First-principles data

Calculations on tetragonal CsRbK2Na4Se4 (No. 107) with PET-OMat-S (machine-learned potential) yield a cell volume per atom of 31.8 Å³ per atom. With HSE06 hybrid DFT, we obtain for P substituting for Sb in YCd2SbO6 (R3) (1 in 4) a computed maximum bandgap in the neighbourhood of the Fermi energy of 3.346 eV and a computed electronic gap between occupied and empty levels of 3.346 eV.